Simulation summary

H2O adsorbed on TiN(111), with a full layer of NH in the places of the next N (coverage 1.08 per nm², intact) was studied in r2SCAN+rVV10 (remark: not checked against measurements; an idealized termination), where its binding energy to the surface (negative if bound) equals -0.33 eV.
Within ωB97M-V//ωB97X-D3(BJ), the gas-phase reaction Mo(MeCp)(CO)(NO) + Si(OH)2(OSiH3)2 → MoH(OSi(OH)(OSiH3)2)(MeCp)(CO)(NO) (second reactant: a molecular model of a geminal silanol; surface modeled: silica) (remark: not checked against measurements) is found to have a singlet TS enthalpy relative to isolated reactants (T = 298 K) of -27.8 kJ mol⁻¹.
Within r2SCAN + Boltzmann transport, D022 Al₃Ti (tetragonal D0_22-ordered, space group I4/mmm (No. 139)) (remark: this method missed its lab check) is found to have a λa at 295 K, electron mean free path from (ρλ)_a/ρph,a of 15.2 nm, an EMFP at 295 K, ∥ c (ρλ product / phonon-limited resistivity) of 15.1 nm, an a-axis electron mean free path at 295 K (current-weighted average) of 16.5 nm and a current-weighted electron mean free path along the c axis at 295 K of 15.6 nm.
Within r2SCAN on HSE06 geometries, the F-Zn pair (Fᵢ–Zn(Si)) in diamond cubic Si (Fd-3m) (charge +1, spin 1, about Cs symmetry, nucleus: Si with 4 Si at 2.36 to 2.37 Å, 3.69 Å from the atom with the most spin, mean of 6 alike) (remark: the ground state is unsure; not fully relaxed; sensitive to the k-mesh) is found to have a local spin population from Voronoi analysis of 0.026 electrons.